Task: estimate the r2SCAN meta-GGA result for Hf on top of AlSb(001).
Answer: interface energy 0.31 J/m^2

Q: What does r2SCAN meta-GGA give for YSi on top of Si(110), with S segregated at the interface?
A: The interface energy is 0.39 J/m^2.

Q: What does r2SCAN meta-GGA give for VGe<sub>2</sub> on top of SiGe(110)?
A: The interface energy is 0.95 J/m^2.

Q: What does r2SCAN meta-GGA give for Be on top of AlAs(110)?
A: The interface energy is 1.78 J/m^2.

Q: What does r2SCAN meta-GGA give for NbRh<sub>3</sub> on top of 6H-SiC(0001)?
A: The interface energy is 0.60 J/m^2.

Q: What does r2SCAN meta-GGA give for ZrSi on Ge(001)?
A: The interface energy is 0.85 J/m^2.

Task: estimate the r2SCAN meta-GGA result for PdZn on top of GaN(10-10).
Answer: interface energy 1.84 J/m^2

Task: estimate the r2SCAN meta-GGA result for BeCu on top of Ge(111).
Answer: interface energy 1.17 J/m^2

Task: estimate the r2SCAN meta-GGA result for Ni on β-Ga2O3(100).
Answer: interface energy 2.16 J/m^2

Task: estimate the r2SCAN meta-GGA result for Nb<sub>3</sub>Au<sub>2</sub> on top of BP(001).
Answer: interface energy 0.86 J/m^2

Q: What does r2SCAN meta-GGA give for Ta<sub>2</sub>Si on top of ZnO(000-1)?
A: The interface energy is -0.90 J/m^2.

Task: estimate the r2SCAN meta-GGA result for ScPd<sub>3</sub> on top of AlGaN<sub>2</sub>(0001).
Answer: interface energy 1.28 J/m^2